DFT results

WSnS₂Te₂ (Cm) was studied in rVV10, where its incompressibility equals 26 GPa.
IrRh2Al3 (P4/mmm) was studied in PET-MAD-S 1.6 (machine-learned potential), where its incompressibility equals 181 GPa.
Zr₄Se₇S (R3m) was studied in PBEsol, where its incompressibility equals 39 GPa.
Ag₃Cu₂Al₃ (P3m1) was studied in EAM (force field), where its incompressibility equals 104 GPa.
Within MACE-MPA-0 (machine-learned potential), In₅ScN₆ (Pmm2) is found to have an incompressibility of 111 GPa.
Sr₂As₅P (Cm) was studied in MACE-MPA-0 (machine-learned potential), where its incompressibility equals 45 GPa.
Hf₃Ti₃GeSi₂ (P-62m) was studied in PBEsol, where its incompressibility equals 151 GPa.
RhIr₃ (Fmmm) was studied in PBEsol, where its incompressibility equals 367 GPa.